First-principles data

1. Gd3Y13O24 [C2]: r2SCAN and HSE06 stiffness matrix element C44 73.3 GPa, stiffness matrix element C55 53.8 GPa, stiffness matrix element C66 71.8 GPa, stiffness matrix element C15 0.3 GPa, stiffness matrix element C25 0.1 GPa, stiffness matrix element C35 0.3 GPa
2. alpha-Eu2GeS4: r2SCAN and HSE06 stiffness matrix element C11 72.3 GPa, stiffness matrix element C12 21.4 GPa, stiffness matrix element C13 27.3 GPa, stiffness matrix element C22 58.5 GPa, stiffness matrix element C23 20.0 GPa, stiffness matrix element C33 75.2 GPa
3. LaAsS3 [Pna2_1]: r2SCAN stiffness matrix element C44 15.7 GPa, stiffness matrix element C55 21.6 GPa, stiffness matrix element C66 32.3 GPa
4. NbOI3 [C2]: r2SCAN+rVV10 and r2SCAN stiffness matrix element C11 24.4 GPa, stiffness matrix element C12 4.8 GPa, stiffness matrix element C13 5.7 GPa, stiffness matrix element C22 69.6 GPa, stiffness matrix element C23 9.9 GPa, stiffness matrix element C33 37.4 GPa
5. Zr3O3N2 [Cm]: r2SCAN stiffness matrix element C11 318 GPa, stiffness matrix element C12 148 GPa, stiffness matrix element C13 107 GPa, stiffness matrix element C22 306 GPa, stiffness matrix element C23 123 GPa, stiffness matrix element C33 318 GPa
6. HfCu2BaS4 [I222]: r2SCAN stiffness matrix element C11 84.7 GPa, stiffness matrix element C12 25.9 GPa, stiffness matrix element C13 22.9 GPa, stiffness matrix element C22 44.3 GPa, stiffness matrix element C23 18.5 GPa, stiffness matrix element C33 58.3 GPa
7. ZnFeO(PO4) [Cc]: r2SCAN+U and HSE06 stiffness matrix element C46 -12.5 GPa
8. C4H6CuO5 [Pmn2_1]: r2SCAN+rVV10 and HSE06 stiffness matrix element C44 14.7 GPa, stiffness matrix element C55 16.2 GPa, stiffness matrix element C66 10.9 GPa
9. MgZrIrIn [F-43m]: r2SCAN stiffness matrix element C11 171 GPa, stiffness matrix element C12 125 GPa, stiffness matrix element C44 96.4 GPa
10. ZnCu2SiTe2Se2 [Fmm2]: r2SCAN stiffness matrix element C11 103 GPa, stiffness matrix element C12 29.2 GPa, stiffness matrix element C13 50.9 GPa, stiffness matrix element C22 114 GPa, stiffness matrix element C23 50.1 GPa, stiffness matrix element C33 86.9 GPa
11. BaP2O6 [P212121]: r2SCAN stiffness matrix element C44 15.5 GPa, stiffness matrix element C55 29.6 GPa, stiffness matrix element C66 26.9 GPa
12. ZnCu2SiSe3S [Cm]: r2SCAN stiffness matrix element C46 -0.6 GPa
13. SnZnSrSe4 [Ama2]: r2SCAN+rVV10 and r2SCAN stiffness matrix element C11 55.4 GPa, stiffness matrix element C12 21.2 GPa, stiffness matrix element C13 23.1 GPa, stiffness matrix element C22 65.2 GPa, stiffness matrix element C23 20.9 GPa, stiffness matrix element C33 84.8 GPa
14. Sb2O9S2 [P4_12_12]: r2SCAN stiffness matrix element C11 65.1 GPa, stiffness matrix element C12 13.6 GPa, stiffness matrix element C13 5.3 GPa, stiffness matrix element C33 22.6 GPa, stiffness matrix element C44 15.5 GPa, stiffness matrix element C66 14.6 GPa
15. Zn3SeS2 [Cc]: r2SCAN stiffness matrix element C44 29.4 GPa, stiffness matrix element C55 29.3 GPa, stiffness matrix element C66 38.2 GPa, stiffness matrix element C15 12.4 GPa, stiffness matrix element C25 -12.4 GPa, stiffness matrix element C35 -0.1 GPa
16. BaAgSb [P-6m2]: r2SCAN+rVV10 and r2SCAN stiffness matrix element C11 106 GPa, stiffness matrix element C12 35.4 GPa, stiffness matrix element C13 23.0 GPa, stiffness matrix element C33 60.4 GPa, stiffness matrix element C44 25.2 GPa
17. BeCdSn2As4 [I-42m]: r2SCAN+rVV10 and r2SCAN stiffness matrix element C11 99.5 GPa, stiffness matrix element C12 48.3 GPa, stiffness matrix element C13 49.2 GPa, stiffness matrix element C33 90.5 GPa, stiffness matrix element C44 45.8 GPa, stiffness matrix element C66 46.3 GPa
18. Sr2SiSe4 [Ama2]: r2SCAN+rVV10 and r2SCAN stiffness matrix element C44 19.2 GPa, stiffness matrix element C55 18.3 GPa, stiffness matrix element C66 18.0 GPa
19. Cd5(BO3)3F [Cm]: r2SCAN stiffness matrix element C44 18.3 GPa, stiffness matrix element C55 33.6 GPa, stiffness matrix element C66 39.6 GPa, stiffness matrix element C15 12.9 GPa, stiffness matrix element C25 6.0 GPa, stiffness matrix element C35 5.9 GPa
20. RhAsS [Pca2_1]: r2SCAN stiffness matrix element C44 83.2 GPa, stiffness matrix element C55 81.6 GPa, stiffness matrix element C66 83.7 GPa
21. WSnCu6Se8 [F-43m]: r2SCAN stiffness matrix element C11 73.3 GPa, stiffness matrix element C12 43.1 GPa, stiffness matrix element C44 28.5 GPa
22. Na2CoGeO4 [Pc]: r2SCAN+U and HSE06 stiffness matrix element C44 38.7 GPa, stiffness matrix element C55 39.3 GPa, stiffness matrix element C66 19.9 GPa, stiffness matrix element C15 1.3 GPa, stiffness matrix element C25 1.6 GPa, stiffness matrix element C35 -1.0 GPa
23. Al4Sr9Ba3O16F4 [P422]: r2SCAN stiffness matrix element C11 164 GPa, stiffness matrix element C12 60.2 GPa, stiffness matrix element C13 62.7 GPa, stiffness matrix element C33 205 GPa, stiffness matrix element C44 68.4 GPa, stiffness matrix element C66 57.2 GPa
24. Y2Ag2SeS3 [Cm]: r2SCAN stiffness matrix element C44 30.2 GPa, stiffness matrix element C55 32.3 GPa, stiffness matrix element C66 25.7 GPa, stiffness matrix element C15 -1.1 GPa, stiffness matrix element C25 -1.4 GPa, stiffness matrix element C35 -1.2 GPa
25. β-In2CdSe4 [I-4]: r2SCAN+rVV10 and r2SCAN stiffness matrix element C16 0.6 GPa
26. In2ScFeO6 [R3]: r2SCAN+U and HSE06 stiffness matrix element C11 319 GPa, stiffness matrix element C12 161 GPa, stiffness matrix element C13 122 GPa, stiffness matrix element C33 247 GPa, stiffness matrix element C44 75.8 GPa, stiffness matrix element C14 9.2 GPa
27. HfLaSbO6 [P312]: r2SCAN stiffness matrix element C11 263 GPa, stiffness matrix element C12 130 GPa, stiffness matrix element C13 95.0 GPa, stiffness matrix element C33 154 GPa, stiffness matrix element C44 57.6 GPa, stiffness matrix element C15 19.7 GPa
28. AlIn2P3 [I-4m2]: r2SCAN stiffness matrix element C11 137 GPa, stiffness matrix element C12 32.8 GPa, stiffness matrix element C13 58.2 GPa, stiffness matrix element C33 109 GPa, stiffness matrix element C44 50.7 GPa, stiffness matrix element C66 26.3 GPa
29. NiO2 [P6_3mc]: r2SCAN+U+rVV10 and r2SCAN+U stiffness matrix element C11 396 GPa, stiffness matrix element C12 97.2 GPa, stiffness matrix element C13 24.0 GPa, stiffness matrix element C33 48.8 GPa, stiffness matrix element C44 13.1 GPa
30. AlGa2Ag3Se6 [I-4]: r2SCAN stiffness matrix element C11 77.2 GPa, stiffness matrix element C12 50.5 GPa, stiffness matrix element C13 50.7 GPa, stiffness matrix element C33 67.5 GPa, stiffness matrix element C44 20.4 GPa, stiffness matrix element C66 26.7 GPa
31. Mg3CaSi4O12 [C2]: r2SCAN stiffness matrix element C11 202 GPa, stiffness matrix element C12 67.1 GPa, stiffness matrix element C13 52.5 GPa, stiffness matrix element C22 161 GPa, stiffness matrix element C23 63.8 GPa, stiffness matrix element C33 289 GPa
32. Bi2PtFeZr2 [I-42d]: r2SCAN stiffness matrix element C11 221 GPa, stiffness matrix element C12 89.5 GPa, stiffness matrix element C13 83.0 GPa, stiffness matrix element C33 225 GPa, stiffness matrix element C44 52.9 GPa, stiffness matrix element C66 43.1 GPa